Computed values

## ZrCoC (P-62m), (10-10) face, film thickness 10.3 Å
SevenNet-0 (machine-learned potential) results
surface energy: 1.7 J/m²